Calculated properties

low-density amorphous structure of InGaZnO$_4$ at 5.53 grams per cubic centimetre, O atom (of a hydroxyl; neighbours In at 2.19 Å (which has 6 O), In at 2.20 Å (6 O); H at 0.965 Å; 0.97 Å from the defect) at interstitial H (charge +1; as a hydroxyl; nearest metals In at 2.7 Å, In at 2.7 Å, Ga at 2.9 Å, In at 3.6 Å and Ga at 4.0 Å), 1 eV broadening, energies calibrated against the measured ZnO peak by r²SCAN with a full core hole (remark: not checked against measurements; a learned potential made the glass) => X-ray absorption cross-section σ at O K-edge peak 1 of 3 1.43 Mb, maximum cross-section σ$_{max}$ of O K-edge absorption peak 2 of 3 0.65 Mb, O K-edge XANES peak cross-section (peak 3 of 3) 0.70 Mb
hydroxylated (101) surface of α-cristobalite SiO$_2$, 4.9 OH nm⁻², all single silanols, reaction O-Si(SiCl3)Cl2* + NH3 → O-Si(SiCl3)Cl(NH2)* + HCl (co-reactant's ligand exchange; following O-H* + Si2Cl6 → O-Si(SiCl3)Cl2* + HCl; the grafted Si is bonded to one O of the surface; SiCl3 = trichlorosilyl), A = 1.63 nm² per surface cell by RPBE//r²SCAN+rVV10 (remark: r2SCAN+rVV10 missed its lab check on barriers; the saddle covers only part of the step) => E$_a$ (relative to the adsorbed state) 0.60 eV, transition state energy with respect to the isolated reactants 0.29 eV, reverse activation energy from an intermediate 0.46 eV, overall activation energy, largest rise from any state to a later one, with desorption included 0.60 eV
reaction MoH2(EtCp)2* + O* → MoH2(cyclo[C(CH2CH2)CHCHCHCH])(EtCp)* + OH* on Mo(110) by r²SCAN+rVV10//rev-vdW-DF2 (remark: the same calculation in rev-vdW-DF2 missed its lab check) => reaction barrier referenced to the separately adsorbed reactants 2.36 eV
ligand-exchange pathway from TiBr$_4$ + AlH(CH$_3$)$_2$ to TiHBr$_3$ + Al(CH$_3$)$_2$Br in the gas phase by ωB97X-D3(BJ) => entropy of reaction at 298 K and 1 bar 20.1 J/(mol K), zero-point vibrational energy contribution to the heat of reaction 1.3 kJ/mol
aqueous [In(NH2OH)2(H2O)4]³⁺, octahedral, singlet, ligand bound by 2 O on N, protonated at amine N ×2; ligand, in any protonation state: hydroxylamine by B3LYP-D4/C-PCM with 12 explicit outer waters => mean bond length from In to the ligand's O on N 2.173 Å, mean In–O(H2O) bond length 2.215 Å, number of hydrogen bonds accepted from the solute by outer-shell water molecules 11, H-bond count with outer waters (solute as acceptor) 2
O in place of one Si atom in the top plane of the Si-terminated ZrSi2(021) surface, axes c < a < b, O relaxes off the site by RPBE on rescaled rev-vdW-DF2 geometries (remark: the same calculation in rev-vdW-DF2 missed its lab check on pure metals) => O-for-Si substitutional energy with μ(O) = E(H$_2$O, gas) − E(H$_2$, gas) and μ(Si) = E(solid Si) per atom -0.73 eV, segregation energy relative to the equivalent site 5.6 Å below the surface (negative if this site is favored) -2.35 eV
single iridium solute atom on a substitutional site 4.4 Å below the (110) surface of tungsten by RPBE on rescaled rev-vdW-DF2 geometries (remark: the same calculation in rev-vdW-DF2 missed its lab check on pure metals) => E$_f$(Ir_W) with respect to solid Ir and W 0.70 eV
bare Si(100), with buckled dimers (p(2×2)), Cl atom (in BCl2; bonded to B; one of 2 alike) of reacted BCl3 (split into BCl2 (on Si) and Cl (on Si)), coverage 0.85 per nm² by HSE06 ΔSCF on r²SCAN+rVV10 geometries (remark: its lab check passed, but had no case like this; other products may be lower) => E$_B$(Cl 2p3/2) (adsorbate-free surface E$_{vac}$ = 0, calibrated to one experimental line) 205.04 eV
gaseous CBr2I, name: dibromoiodomethyl radical by CCSD(T)//ωB97X-D3(BJ) => adiabatic ionization potential 7.69 eV
amorphous In-Ga-Zn oxide (In:Ga:Zn = 4:2:3), O atom (bonded to 1 In and 3 Zn; 3.25 Å from the defect) at interstitial H (charge -1; as a hydroxyl; nearest metals Zn at 2.4 Å, Ga at 2.5 Å, Zn at 3.0 Å, In at 3.2 Å and Ga at 3.3 Å) by LAK on r²SCAN geometries (remark: such values missed their lab check; a learned potential made the glass; it may ionize in a larger cell; metals trap two of the electrons, and in HSE06 such forms are almost never as stable as charge +1; includes a lasting rearrangement of the glass; the sign means little, as η is near 1) => NQCC C_Q for ¹⁷O -1.66 MHz
HCl* → Cl* + H* on Cl-precovered Rh(111) (4.0 Cl atoms/nm²), in-plane cell area 1.01 nm² by harmonic transition-state theory on r²SCAN+rVV10//rev-vdW-DF2 (remark: the same calculation in rev-vdW-DF2 missed its lab check on clean surfaces' barriers; any barrier to entering the layer is left out; the saddle is mainly another motion than the bond's breaking; the slab's lower magnetic state isn't used) => log10 of the reactive uptake coefficient at 300 °C, excluding site blocking by the layer 0.0
a-InGaZnO (In:Ga:Zn = 2:1:1), Ga atom (bonded to 4 O; 2.43 Å from the defect) at interstitial H (charge -1; as a hydroxyl; nearest metals Ga at 2.4 Å, In at 2.5 Å, In at 2.6 Å, Zn at 2.7 Å and In at 3.0 Å) by r²SCAN (remark: not checked against measurements; a learned potential made the glass; it may ionize in a larger cell; metals trap two of the electrons, and in HSE06 such forms are almost never as stable as charge +1; without the cell's charged background, about 0.2 eV higher per unit of positive charge; with the core hole its sign may differ) => initial-state Ga 1s binding energy relative to the average for gallium in the defect-free film -0.15 eV, initial-state chemical shift of the Ga 1s XPS binding energy from the same atom's defect-free value 0.01 eV
amorphous In-Ga-Zn oxide (In:Ga:Zn = 5:1:6), Zn atom (neighbours O at 1.94, 1.97, 2.07 and 2.42 Å; H at 1.64 Å; nearest metal Zn at 2.93 Å; 1.64 Å from the defect) at an O vacancy holding one H (charge +1; as H on metal; the missing O was bonded to 1 In and 3 Zn; nearest metals Zn at 1.8 Å, In at 2.1 Å, Zn at 2.4 Å, Zn at 2.4 Å and In at 3.6 Å) by LAK on r²SCAN geometries (remark: such values missed their lab check; a learned potential made the glass) => ⁶⁷Zn quadrupolar coupling constant C_Q -18.0 MHz, electric-field-gradient (EFG) asymmetry η 0.15
CH$_3$F adsorbed on Si-terminated IrSi(011) (axes b < a < c) by rev-vdW-DF2 => ZPE change on adsorption 0.03 eV, net adsorbate charge (Bader partitioning of the electron density) -0.03 e, ΔWF on adsorption, 1.57 nm² per adsorbate -0.42 eV, wavenumber of the stiffest harmonic adsorbate mode 3086 1/cm
β-Si$_3$N$_4$(0001) slab terminated by 6.0 NH$_2$ and 6.0 NH per square nanometer of surface, C atom (in C8H8O2Ru; bonded to H, 2 C and Ru; C-C 1.43 to 1.51 Å, C-Ru 2.23 Å; one of 2 alike) of the adsorbed product of the step Ru(chd)(CO)3 → Ru(chd)(CO)2* + CO (chd = 1,3-cyclohexadiene), adsorbed at an areal density of 0.67/nm² by r²SCAN ΔSCF on r²SCAN+rVV10 geometries (remark: its lab check passed, but had no case like this; the product may have lower forms) => E$_B$(C 1s) (adsorbate-free surface E$_{vac}$ = 0, calibrated to one experimental line) 287.98 eV
amorphous Si$_2$N$_2$O (1.7 NH$_2$/nm², 3.4 OH/nm², 3.4 NH/nm²), reaction N-H* + HfCl4 → N-HfCl3* + HCl, A = 1.18 nm² per cell by optB88-vdW//r²SCAN+rVV10 (remark: r2SCAN+rVV10 missed its lab check on barriers; a lower path may exist; its edge-sharing tetrahedra may be unusually reactive; one patch of a glass that a learned potential made; the slab has a lower form) => TS energy relative to separated reactants -0.24 eV